{"formula": "Cl2Cu3I", "sg": "I-4m2", "xc": "DFT-HSE06", "calculated electronic band gap [eV]": 2.37}
{"formula": "F6K2Mo", "sg": "P-3m1", "xc": "r2SCAN+U", "calculated electronic band gap [eV]": 1.79}